DFT results

formula & symmetry & case & theory & remark & result \\
\hline
alpha-quartz silica & - & Cr_{Si}, charge 0, spin 1, about C2 symmetry, nucleus: Cr with 4 O at 1.74 Å, part of the defect and with the most spin & PBEsol on HSE06 geometries & not checked against measurements & ⁵³Cr quadrupolar coupling constant CQ 2.20 MHz \\
β-silicon nitride & P6₃/m, No. 176 & Cr_{Si}, charge +1, spin 1/2, about Cs symmetry, nucleus: Cr with 4 N at 1.77 to 1.79 Å, part of the defect and with the most spin & HSE06 & not checked against measurements & ⁵³Cr quadrupolar coupling constant CQ 19.1 MHz; EFG asymmetry parameter η 0.38 \\
IGZO (InGaZnO₄) & P2/m, No. 10 & Cr_{Ga}, Ga and Zn ordered in rows, charge 0, spin 3/2, about Cs symmetry, nucleus: Cr with 5 O at 1.90 to 2.04 Å, part of the defect and with the most spin & r2SCAN on HSE06 geometries & not checked against measurements & ⁵³Cr quadrupolar coupling constant CQ -17.0 MHz \\